First-principles data

* Cs2NaAlBi2 [Ibam]: r2SCAN+rVV10 me* 0.13 mₑ
* Mg₃CoPd₂Sn₃ [P6̄2m]: DFT (r2SCAN) N_3d(EF) of Co in states/(eV·Co atom) 0.82, N_4d(EF) of Pd in states/(eV·Pd atom) 0.12, N_5s(EF) of Sn in states/(eV·Sn atom) 0.051, N_5p(EF) of Sn in states/(eV·Sn atom) 0.33